Crystal & System & Theory & Remark & Excess energy over the rutile-type (P42/mnm) bulk crystal [meV per cation] \\
\hline
a free-standing (101) film of 6 cation layers cut from rutile (P42/mnm) TiO2 & bare & one-shot HSE06 on r2SCAN+rVV10 orbitals and geometries & not checked against measurements; these methods wrongly put other TiO2 phases below rutile & 287.0 \\